Compound; Space group; Method; Remark; Result; experimental value
Ta3SiB4; No. 47; GGA-PBEsol; -; "density 12.16 g cm⁻³; energy relative to competing phases 147 meV per atom; electronic DOS g(EF) 0.40 per eV per atom"; -
Nb7Co6Pt2Au4Hg2Sn7; No. 38; r²SCAN; -; "density 11.38 g cm⁻³; energy relative to competing phases 75 meV per atom; cohesive energy Ec 4.58 eV/atom; electronic DOS g(EF) 0.17 per eV per atom"; -
WO3; No. 161; r²SCAN+U; -; B0 45 GPa; WO3 (P21/c): bulk modulus = 27 GPa
Y3Au7Sn3; P63/m; r²SCAN; -; net magnetic moment μ 0.00 μ_B/atom; -
Li2WO4; No. 148; r²SCAN; -; calculated VBM–CBM gap 5.64 eV; optical gap = 4.1 eV (direct allowed Tauc fit, UV-Vis Kubelka-Munk Tauc plot)
Pd33Se4; No. 38; r²SCAN+rVV10; with most of the surface rearranged; "average surface energy of the equilibrium crystal shape 0.82 J m⁻²; proportion of the equilibrium particle surface occupied by the dominant facet type 67 %; particle flatness (Wulff model) 3.94; elongation of the Wulff polyhedron 1.02; nanoparticle formation energy (size 5 nm) 0.093 eV/atom"; -
VNiB3; Cmcm; r²SCAN; -; "modulus of rigidity (G) 186 GPa; modulus of elasticity in tension 460 GPa"; -
LiHf3N4; No. 166; r²SCAN; -; "energy relative to competing phases 80 meV per atom; electronic DOS g(EF) 0.14 per eV per atom"; -